First-principles data

With DFT-PBEsol, we obtain for LaBa3S4 (P2/c, No. 13) a bulk modulus of 55 GPa.
With hybrid DFT (HSE06), we obtain for the (110) surface of Y5Ru4Ni (P4/mmm) (9.5 Å film) a work function of 3.41 eV.